Computed values

| Formula | Space group | Method | Plasma frequency [eV] | Rms Fermi velocity [×10⁵ m/s] | Resistivity times mean free path [×10⁻¹⁶ Ω m²] | Lowest plasma frequency [eV] | Highest plasma frequency [eV] | Resistivity times mean free path along best axis [×10⁻¹⁶ Ω m²] |
|---|---|---|---|---|---|---|---|---|
| Ta3Nb2Pt intermetallic | #123 | r2SCAN meta-GGA | 5.59 | 5.24 | 9.05 | 4.39 | 6.10 | 7.53 |
| SrPt2AlSn intermetallic | #129 | r2SCAN meta-GGA | 4.79 | 5.74 | 12.8 | 3.34 | 5.37 | 10.1 |
| Sc2TaN3 | Pnma | r2SCAN meta-GGA | 5.79 | 7.80 | 11.9 | 4.45 | 6.75 | 9.14 |
| TiMn3Rh4 | P4/mmm | r2SCAN meta-GGA | 3.05 | 3.19 | 19.5 | 1.94 | 3.47 | 14.7 |